Simulation summary

r2SCAN+rVV10 gives Sn-alloyed BaZrO₃ perovskite with 4 Sn on the Zr sublattice per 8 formula units (one SQS supercell relaxed to zero stress, P42/mmc symmetry) (remark: not checked against measurements) a max. O displacement from ideal site of 0.02 Å.